Simulation summary

According to HSE06 hybrid DFT, the (Nb<sub>Zr</sub> + H<sub>i</sub>) complex in monoclinic ZrO<sub>2</sub> [P2<sub>1</sub>/c] (charge +1, spin 1/2, about C1 symmetry, nucleus: Nb with 7 O at 2.05 to 2.21 Å and 1 H at 2.34 Å, part of the defect and with the most spin) (remark: transition-metal guests' couplings missed their lab check; much of the isotropic part may be the PAW potential's error; the PAW potential put a test molecule's isotropic part far off; the orbital term is left out, and may be large) has a principal ⁹³Nb hyperfine value (smallest in size) of -133 MHz, a principal ⁹³Nb hyperfine value (middle in size) of -183 MHz, a principal ⁹³Nb hyperfine value (largest in size) of -464 MHz and a core-polarization part of the isotropic ⁹³Nb hyperfine coupling of -48.9 MHz.